{"formula": "ordered Ba0.5Sr0.5O", "sg": "No. 166", "xc": "r²SCAN", "formation energy [eV/atom]": -2.8}
{"formula": "KAg23Ni7AuF48", "sg": "P-1", "xc": "r2SCAN+U", "formation energy [eV/atom]": -1.5}